Computed values

crystal & space group & case & method & remark & A(⁹¹Zr) principal value (smallest in magnitude) [MHz] & A(⁹¹Zr) principal value (middle in magnitude) [MHz] & ⁹¹Zr hyperfine interaction tensor eigenvalue of greatest magnitude [MHz] \\
\hline
monoclinic ZrO2 & P21/c & La on Zr's site next to Ta on Zr's site, charge +1, spin 1/2, about C1 symmetry, nucleus: Zr with 7 O at 2.03 to 2.27 Å, 2.27 Å from the atom with the most spin & HSE06 hybrid DFT & hardly checked against measurements for such a metal; a lower, rearranged state exists; the isotropic part is numerically unsure by about 3 MHz; the isotropic part lacks core polarization & 4.83 & 4.99 & 5.86 \\